DFT-r2SCAN run on tetragonal Ga₂In₄PdLa [P4/mmm, no. 123] finished: unit-cell parameter a = 4.588 Å, unit-cell edge length c = 8.665 Å, D_calc = 7.683 g/cm3, mean nearest-neighbour (NN) spacing = 2.756 Å
DFT-HSE06 run on tetragonal HgK₂SiTe₄ [P4/nbm, no. 125], ordered P4̄2m structure with 100% unlike-atom pairs finished: D_calc = 4.967 g/cm3, mean nearest-neighbour (NN) spacing = 2.858 Å, unit-cell parameter a = 8.632 Å, unit-cell edge length c = 7.333 Å
DFT-PBEsol run on trigonal Ga₂Pd₄Mg₃ [P3̄m1, no. 164], biaxially strained by -2.4% in the (0001) plane finished: mean atomic volume = 14.8 A^3/atom
evGW0@r²SCAN run on orthorhombic strontium gallate (SrGa₂O₄) [Pnma, no. 62] finished: computed minimum direct energy gap = 5.050 eV
DFT-PBEsol run on CoNiC2 [Pm] finished: mean atomic volume = 7.7 A^3/atom
DFT-PBEsol run on trigonal HfCe₂O₆ [P3̄m1, no. 164] (remark: doubtful: the result may have an error that comes from the set-up or the analysis) finished: conduction-band effective mass = 4.84 m_0
DFT-PBEsol run on rhombohedral Hg₂Cd₅S₆Se [R3m, no. 160] finished: mean atomic volume = 25.5 A^3/atom
optB88-vdW run on trigonal V₂W₂Se₃Te₅ [P3m1, no. 156] finished: magnetic moment = 0.14 μB per atom
DFT-r2SCAN run on monoclinic sodium dichromate (Na₂Cr₂O₇) [C2/m, no. 12] finished: D_calc = 2.702 g/cm3, mean nearest-neighbour (NN) spacing = 1.771 Å, unit-cell parameter a = 7.357 Å, length of lattice vector b = 9.174 Å, unit-cell edge length c = 4.883 Å, angle between the a and c axes of the conventional cell = 102.3 °; vs expt.: Na2Cr2O7 (P-1): density = 2.52 g/cm³ (286 K)
DFT-HSE06 run on rhombohedral AlLaS₃ [R3̄c, no. 167], under uniaxial strain of -3% in the [11̄00] direction finished: E_strain = 3.540 meV/atom, uniaxial stress (+ tensile, − compressive) = -2.278 GPa
rVV10 run on monoclinic C₁₀H₄Cl₄N₂O₂ [C2/c, no. 15] finished: computed minimum direct energy gap = 2.646 eV
DFT-HSE06 run on Li2BaGeSTeSe2 [Cm] finished: D_calc = 4.222 g/cm3, mean nearest-neighbour (NN) spacing = 2.480 Å, unit-cell parameter a = 8.680 Å, length of lattice vector b = 9.763 Å, unit-cell edge length c = 6.510 Å, angle between the a and c axes of the conventional cell = 129.5 °